Calculated properties

We ran r²SCAN with independent particles and HSE06's gap, at 470 nm on Rb₂HfO₃ (rubidium hafnium oxide) (P2₁) (gap: HSE06, wavelength: 470, thickness: 500) and found that its refractive index at 470 nm, if that lies below the direct gap is 1.72 and its birefringence at 470 nm, if that lies below the direct gap is 0.032.